Simulation summary

A Ga atom (bonded to 4 O; 3.96 Å from the defect) at an O vacancy holding one H (charge -1; as H on metal; the missing O was bonded to 2 In and 1 Ga; nearest metals Ga at 1.7 Å, In at 2.6 Å, Ga at 3.2 Å, Zn at 3.3 Å and In at 3.5 Å) in amorphous InGaZnO4 of low density (4.75 g/cm³) was studied in LAK on r2SCAN geometries (remark: such values missed their lab check; a learned potential made the glass; it may ionize in a larger cell; metals trap two of the electrons, and in HSE06 such forms are almost never as stable as charge +1), where its C_Q(⁷¹Ga) equals 20.3 MHz.